DFT results

Hf2GeO6 [No. 71] by SevenNet-l3i5 (machine-learned potential) -> volume 10 Å³/atom